Calculated properties

monoclinic VNiSi<sub>3</sub> in No. 10 by DFT (PBEsol) -> ⟨d⟩ from the V site to its 14 NNs 2.889 Å